* cuprite (cuprous oxide), H_{i} defect, lowest-energy configuration for each charge state: DD-r²SCAN (remark: not checked against measurements) V_rel (q = 0) 2.1 Å3
* non-crystalline InGaZnO4 formed by cooling at 270 kelvin per picosecond, O atom (bonded to 1 In and 2 Ga; 3.91 Å from the defect) at an O vacancy holding one H (charge +1; as H on metal; the missing O was bonded to 2 In and 1 Ga; nearest metals Ga at 1.5 Å, In at 2.2 Å, In at 2.7 Å, Ga at 3.5 Å and Ga at 3.6 Å): HSE06 on r²SCAN geometries (remark: such values missed their lab check; a learned potential made the glass) ¹⁷O NMR quadrupolar coupling parameter C_Q 4.36 MHz
* aqueous Si–N bond cleavage in Si(NHSiH3)3-NH2 (Si3N4 cluster model) by H2O with the assistance of H2SO4, 3 additional explicit water molecules, 1 M preassociated etchant, associative pathway: PBE0-D3(BJ)/SMD//B3LYP-D4 (remark: this method missed its lab check; in ωB97M-V/SMD it lies below a neighboring minimum, so is no barrier from that side) ΔG(TS3, H transfer) vs. separated reactants at 25 °C -12.2 kJ mol⁻¹
* atom of chlorine replacing aluminum at the coincidence interface joining the (110) face of NiAl to the (0001) face of ruthenium, substituting on the most compressed Al site, one solute atom per 0.93 nm², matched at 8:15 surface cells, rotated by 30°, Ru strained by -0.2% and -2.2%: DFT (r2SCAN) (remark: not checked against measurements; an idealized interface, with no sites tried inside the Ru) E_seg relative to a substitutional site in bulk NiAl (negative if bound) -0.39 eV
* a-SiO2 with 4.1 F/nm², reaction Si* + F* + HCl(g) → SiCl* + HF(g) at a top Si atom (originally bonded to 3 O and 1 F), 1.45 nm² surface cell: HSE06-D3(BJ)//r²SCAN+rVV10 (remark: not checked against measurements; one patch of a glass that a learned potential made) energy of reaction for ligand uptake 0.47 eV
* amorphous Si3N4 with 4.3 NH2 and 4.3 NH per nm², reaction RuO4 → RuO4* (in which the surface's Si-N bond parts) at a full inhibitor layer of acetylacetone (enol) (bound by Hacac + NH2* → C5H7O2* + NH3; 3.4 per nm²), 1.16 nm² cell: optB88-vdW//r²SCAN+rVV10 (remark: not checked against measurements; from a constrained structure, not a true saddle; its edge-sharing tetrahedra may be unusually reactive; one patch of a glass that a learned potential made; the slab has a lower form) TS energy relative to separated reactants 2.41 eV, activation barrier relative to the adsorbed state 2.97 eV, ΔETS = ETS(with inhibitor) − ETS(without inhibitor), best site on each surface 2.23 eV
* rupture of the Si–O bond of Si(OSiH3)2F-OSiH3 (a molecular model of SiO2) by F⁻-assisted water attack in aqueous medium, associative pathway, 3 additional explicit waters, etchant concentration 1 mol/L: LC-ωPBE-D3(BJ)/SMD//B3LYP-D4 (remark: this method missed its lab check) ΔG of the reactant complex vs. separated reactants (25 °C) 24.0 kJ mol⁻¹, Gibbs free energy change at 25 °C from the separated reactants to transition state 1 (Si-O bond-forming step) 52.3 kJ mol⁻¹, Gibbs free energy at 25 °C of adduct intermediate Int1 referenced to the infinitely separated reactants 38.9 kJ mol⁻¹, ΔG‡ of TS2 (2 H transfers) measured from the separated reactants at 25 °C 47.6 kJ mol⁻¹, relative free energy at 25 °C of the adduct formed as the second intermediate, with the sum of the isolated reactants set to zero 37.9 kJ mol⁻¹, relative Gibbs energy of TS3 (Si-O scission and H transfer, 25 °C, separated reactants = 0) 47.4 kJ mol⁻¹
* the gas-phase oxidative addition Ir(acac)(CO) + H2O → IrH(acac)(OH)(CO), acac: acetylacetonate: transition-state theory with Eckart tunneling on r²SCAN-D4//ωB97X-D3(BJ) (remark: the same calculation in ωB97M-V missed its lab check on rates; overstated, as the saddle lies below the reactants; may be far slower at low pressure) log10(k∞/cm³ molecule⁻¹ s⁻¹) at 100 °C -9.3, log10(k∞/cm³ molecule⁻¹ s⁻¹) at 200 °C -9.2, log10(k∞/cm³ molecule⁻¹ s⁻¹) at 300 °C -9.2, log10(k∞/cm³ molecule⁻¹ s⁻¹) at 400 °C -9.2
* t-phase (P42/nmc) HfO2 with La and Si dopants on 6.25% and 3.12% of the cation sites and compensating vacancies on 1.56% of the O sublattice, fully relaxed, single Hf29La2SiO63 SQS: hybrid DFT (HSE06) (remark: not checked against measurements; the tetragonal cell is distorted, and is tetragonal only on average) shortest cell edge in the pseudocubic setting 5.107 Å, intermediate pseudocubic lattice parameter 5.127 Å, longest edge of the pseudocubic cell 5.199 Å
* amorphous 4:2:3 indium-gallium-zinc oxide, O atom (bonded to 2 In and 1 Ga; 3.03 Å from the defect) at interstitial H (charge -1; as H on metal; nearest metals Zn at 1.7 Å, In at 2.0 Å, Ga at 2.5 Å, Zn at 3.0 Å and In at 3.1 Å): DFT (r2SCAN) (remark: not checked against measurements; a learned potential made the glass; usually not the lowest form at this charge; includes a lasting rearrangement of the glass; without the cell's charged background, about 0.2 eV higher per unit of positive charge; with the core hole its sign may differ) O 1s BE shift (initial state only) vs. mean O BE of the defect-free film -0.41 eV, initial-state O 1s core-level binding energy shift relative to the same atom in the defect-free structure -0.12 eV
* amorphous Al2O3 on amorphous In3GaZn2O8, Al atom (bonded to 5 O at 1.81 to 1.99 Å; 4.9 Å into the amorphous Al2O3 from the interface) in a stack: PBEsol ΔSCF on HSE06 geometries (remark: atoms' shifts narrowly missed their lab check; one small model of the interface; the frozen core made Al's shifts 12% off in test molecules) Al 2p XPS peak shift towards higher binding energy from the average position inside the amorphous Al2O3 0.34 eV, initial-state Al 2p CLS (vs. a-Al2O3 interior average) 0.30 eV, electronic relaxation contribution to the Al 2p BE shift from the average over interior aluminum atoms of the amorphous Al2O3 0.04 eV
* tetragonal P42/nmc ZrO2 with N occupying 3.12% of anion sites and compensating V_O on 1.56% of O sites, in its most stable orientation for a coherent match to the (111) plane of the polar polymorph under +2% biaxial strain, Zr32O61N2 supercell: r²SCAN+rVV10 (remark: not checked against measurements; the tetragonal cell is distorted, and is tetragonal only on average) calculated energy gap (counting any defect levels) 3.99 eV